DFT results

Compound  Space group  Theory  Density of states N(E) averaged over approximately E_F ± 0.4 eV [states/eV per atom]
Pd3C  P6322  LDA  0.443
Sr3Pt  P312  r2SCAN  0.602